Task: estimate the LAK on r2SCAN geometries result for a Ga atom (bonded to 4 O; 3.59 Å from the defect) at interstitial H (charge -1; as a hydroxyl; nearest metals Zn at 2.4 Å, Zn at 2.4 Å, Ga at 2.6 Å, In at 2.9 Å and In at 3.5 Å) in a-InGaZnO<sub>4</sub> at a low density of 5.24 g/cm³ (remark: such values missed their lab check; a learned potential made the glass; it may ionize in a larger cell; metals trap two of the electrons, and in HSE06 such forms are almost never as stable as charge +1).
Answer: ⁷¹Ga quadrupolar coupling constant C_Q 21.4 MHz